Calculated properties

r²SCAN+rVV10 with HSE06 band edges predicts that a tellurium substitutional on antimony in BiSb3Se6 (P21/m) (2e (0.35, 0.25, 0.93), under optimal growth conditions for forming this defect) has a formation energy at the VBM for charge state +1 of -0.10 eV, a formation energy at the VBM for charge state 0 of 0.60 eV and a formation energy at the VBM for charge state -1 of 1.06 eV.